Computed values

Nb2Co7 in C2/m
functional: GGA-PBEsol
remark: without LO-TO splitting
top zone-centre optical mode: 413 cm⁻¹

Au4ZnGe in #70
functional: PET-OMat-S (machine-learned potential)
remark: doubtful: it relaxed to a cell whose proportions differ from the given one's by over 8%; without LO-TO splitting
top zone-centre optical mode: 201 cm⁻¹

Cu2SiSe3 in #36
functional: MACE-MPA-0 (machine-learned potential)
remark: without LO-TO splitting
top zone-centre optical mode: 385 cm⁻¹

SrNi2Ga2 in #139
functional: GGA-PBEsol
remark: without LO-TO splitting
top zone-centre optical mode: 251 cm⁻¹

Ga2S2Te in Cc
functional: GGA-PBEsol
remark: without LO-TO splitting
top zone-centre optical mode: 376 cm⁻¹

Ca2MgAg3 in #164
functional: GGA-PBEsol
remark: without LO-TO splitting
top zone-centre optical mode: 216 cm⁻¹

Nb4Ni in #69
functional: GGA-PBEsol
remark: without LO-TO splitting
top zone-centre optical mode: 248 cm⁻¹

Ti2CoPd in #123
functional: GGA-PBEsol
remark: without LO-TO splitting
top zone-centre optical mode: 280 cm⁻¹

BiSO3F in #11
functional: SevenNet-0 (machine-learned potential)
remark: without LO-TO splitting
top zone-centre optical mode: 881 cm⁻¹

Sc3Pt2Sn3 in P-62m
functional: GGA-PBEsol
remark: without LO-TO splitting
top zone-centre optical mode: 239 cm⁻¹

La3ZnN in #167
functional: GGA-PBEsol
remark: without LO-TO splitting
top zone-centre optical mode: 348 cm⁻¹

ScInAlN3 in #15
functional: PET-OMat-S (machine-learned potential)
remark: without LO-TO splitting
top zone-centre optical mode: 639 cm⁻¹

Sc2Te3 in #11
functional: GGA-PBEsol
remark: without LO-TO splitting
top zone-centre optical mode: 265 cm⁻¹

W2Fe3Si in P63/mmc
functional: GGA-PBEsol
remark: without LO-TO splitting
top zone-centre optical mode: 481 cm⁻¹

Mg2CdZnSe4 in #156
functional: PET-OMAD-S (machine-learned potential)
remark: without LO-TO splitting
top zone-centre optical mode: 303 cm⁻¹

Ti6CO2 in #58
functional: GGA-PBEsol
remark: without LO-TO splitting
top zone-centre optical mode: 686 cm⁻¹

Mo8Cr in #139
functional: GGA-PBEsol
remark: without LO-TO splitting
top zone-centre optical mode: 265 cm⁻¹

InAlPSb in Cc
functional: GGA-PBEsol
remark: without LO-TO splitting
top zone-centre optical mode: 421 cm⁻¹

AgCu3In in P-1
functional: PET-OMat-S (machine-learned potential)
remark: without LO-TO splitting
top zone-centre optical mode: 263 cm⁻¹

YbHg2 in #191
functional: GGA-PBEsol
remark: without LO-TO splitting
top zone-centre optical mode: 126 cm⁻¹

V2Ni3 in Cmcm
functional: GGA-PBEsol
remark: without LO-TO splitting
top zone-centre optical mode: 294 cm⁻¹

Ni6BSn2 in #225
functional: MACE-MPA-0 (machine-learned potential)
remark: without LO-TO splitting
top zone-centre optical mode: 557 cm⁻¹

Ta5Nb4Ru in P4/mmm
functional: GGA-PBEsol
remark: without LO-TO splitting
top zone-centre optical mode: 228 cm⁻¹

Cu2ZnSiO4 in C2/m
functional: GGA-PBEsol
remark: without LO-TO splitting
top zone-centre optical mode: 763 cm⁻¹

SnGe3Se3Te in #160
functional: GGA-PBEsol
remark: without LO-TO splitting
top zone-centre optical mode: 185 cm⁻¹

PdNi2Si4 in #166
functional: SevenNet-l3i5 (machine-learned potential)
remark: without LO-TO splitting
top zone-centre optical mode: 357 cm⁻¹

RuRhCoAl3 in #156
functional: GGA-PBEsol
remark: without LO-TO splitting
top zone-centre optical mode: 362 cm⁻¹

Sr2Au2Al in #43
functional: GGA-PBEsol
remark: without LO-TO splitting
top zone-centre optical mode: 289 cm⁻¹

TiNbSb in #129
functional: GGA-PBEsol
remark: without LO-TO splitting
top zone-centre optical mode: 274 cm⁻¹

FrCuF3 in #140
functional: GGA-PBEsol
remark: without LO-TO splitting
top zone-centre optical mode: 541 cm⁻¹

Co2Pd2Ni5 in C2/m
functional: GGA-PBEsol
remark: without LO-TO splitting
top zone-centre optical mode: 269 cm⁻¹

Hf2SnS5Se in #8
functional: PET-OMat-S+D3(BJ) (machine-learned potential)
remark: without LO-TO splitting
top zone-centre optical mode: 325 cm⁻¹